Calculations on NiBa$_2$F$_6$ (space group No. 139) with r2SCAN+U yield a computed min. direct gap of 5.10 eV.

Calculations on Fe$_3$Li$_8$N$_6$ (space group No. 72) with DFT (r2SCAN) yield a computed energy band gap of 0.19 eV.

With DFT (r2SCAN), we obtain for EuAl2Sb2O7 (space group R32, #155) a largest local moment of 6.74 μB, a μ$_{0M}$ of 0.43 T and a FM stabilisation energy against the most favourable competing order of 0.0 meV per magnetic atom.

Calculations on ZnFeMn$_2$C (space group No. 123) with DFT (r2SCAN) yield a volume of 11.9 Å3/atom.

With r2SCAN+rVV10, we obtain for HgCuK$_2$I$_5$ (space group No. 9) a volume of 38.8 Å3/atom.

Calculations on Zr3Al3C5 (space group P-6m2) with DFT (r2SCAN) yield a volume of 12.2 Å3/atom.

Calculations on AlCuRh (space group No. 10) with DFT (r2SCAN) yield a heat of formation of -0.71 eV atom⁻¹.

Calculations on ordered Hf$_{0.5}$Zr$_{0.5}$Fe$_2$ (space group No. 216) with DFT (r2SCAN) yield a volume of 14.7 Å3/atom.

With r2SCAN+U, we obtain for InCoAc$_2$O$_6$ (space group No. 12) a heat of formation of -2.68 eV atom⁻¹.

Calculations on SrGeBr$_4$ (space group No. 10) with r2SCAN+rVV10 yield a heat of formation of -1.44 eV atom⁻¹.

Calculations on RuPS (space group No. 14) with DFT (PBE) yield a shear modulus of elasticity of 118.6 GPa and a modulus of elasticity in tension of 290 GPa.

With r2SCAN+U, we obtain for MoCoRa$_2$O$_6$ (space group No. 225) a ρ of 8.39 g cm⁻³ and an energy relative to the most stable decomposition products of -18 meV atom⁻¹.

Calculations on Ni$_6$FeV (space group No. 225) with r2SCAN+rVV10 yield a net spin moment of 0.70 μ_B/atom.

With r2SCAN+U, we obtain for Co$_2$LiF$_5$ (space group No. 141) a computed min. direct gap of 3.87 eV.

Calculations on V$_2$Sr$_5$Ba$_2$O$_{11}$ (space group No. 139) with r2SCAN+U yield a ρ of 5.32 g cm⁻³ and an energy relative to the most stable decomposition products of 45 meV atom⁻¹.

With DFT (PBE), we obtain for NaB$_6$ (space group No. 221) a computed energy band gap of 0.00 eV.

With r2SCAN+rVV10, we obtain for BaP3 (space group C2/m) a Debye sound velocity of 2.91 km s⁻¹, a max. P-wave velocity V$_P$ over all directions of 4.99 km s⁻¹, a lowest elastic wave velocity along any direction of 2.37 km s⁻¹, an acoustic impedance Z (polycrystal) of 18.1 MRayl and a minimum lattice thermal conductivity at 300 K (Cahill model) of 0.61 W m⁻¹ K⁻¹.

With a learned potential, harmonic, on a structure that the potential relaxed and DFT didn't, we obtain for BiBaTeS$_2$ (space group No. 6) a MLIP-predicted lowest ω$_{opt}$(Γ) (< 0 if imaginary) of 20 cm⁻¹, an ω$_{max}$(Γ) (MLIP, no LO-TO splitting) of 436 cm⁻¹, a minimum phonon frequency over cell-doubling q-points with a machine-learned interatomic potential (negative values denote imaginary frequencies) of 10 cm⁻¹, a frequency of the most unstable phonon mode with a machine-learned interatomic potential (negative, or 0 if all modes are stable) of 0 cm⁻¹, a MLIP maximum phonon frequency of 442 cm⁻¹ and an average phonon frequency from a machine-learning interatomic potential of 134 cm⁻¹.

With r2SCAN+rVV10, we obtain for t-platinum dibismuthide a net spin moment of 0.00 μ_B/atom.

With r2SCAN+rVV10, we obtain for ScPt$_2$CsTe$_6$ (space group No. 162) a net spin moment of 0.00 μ_B/atom.

Calculations on Pd$_3$MnO$_4$ (space group No. 223) with r2SCAN+U yield a largest local moment of 4.51 μB, a μ$_{0M}$ of 0.00 T, a Fermi-level spin polarization magnitude of 0.0 % and a FM stabilisation energy against the most favourable competing order of -15 meV per magnetic atom.

Calculations on Ti$_4$Fe$_3$CaO$_{12}$ (space group No. 204) with DFT (PBE) yield a ρ of 4.65 g cm⁻³, an energy relative to the most stable decomposition products of 118 meV atom⁻¹ and an atomisation energy per atom of 6.14 eV atom⁻¹.

Calculations on Mg$_2$ScO$_5$B (space group No. 10) with DFT (r2SCAN) yield a volume of 10.1 Å3/atom.

When KHg2 (Imma) is measured, the formation enthalpy is -20 kcal/mol, or -0.289 eV/atom (298 K). Calculations on KHg2 (space group Fmmm) with DFT (r2SCAN) yield a heat of formation of -0.29 eV atom⁻¹.